Simulation summary

crystal	theory	result
interface between Pd (111) and Ti-terminated 211 MAX-structured Ti2AlN (0001)	r2SCAN+rVV10	interfacial distance 2.16 Å
Fm-3m Al(111) on Pnma Ni2Ge(100)	r2SCAN+rVV10	work of separation 2.82 J/m²; shortest distance across the interface 2.32 Å; contact potential difference Φ(Al) − Φ(Ni2Ge) -0.79 eV